First-principles data

With r2SCAN+rVV10, we obtain for Ir(111) with Ti in a quarter of its top layer (remark: the added element's arrangement is assumed) a d-band center of surface-layer Ir relative to the Fermi level of -2.15 eV and a d-band center of surface-layer Ti relative to the Fermi level of 0.80 eV.

Calculations on a pseudomorphic Ir monolayer on Rh(111) with PBEsol (remark: the added element's arrangement is assumed) yield a d-band center of surface-layer Ir relative to the Fermi level of -2.26 eV.